DFT results

[PBE] MoSSe, nanosheet: mean in-plane stiffness (2D Young's modulus) = 115.3 N/m
[PET-OMat-S (machine-learned potential)] RbPbI2Br (P4/mmm, no. 123), at 1.5 GPa: H − H(Pmmm) = 13.46 meV/atom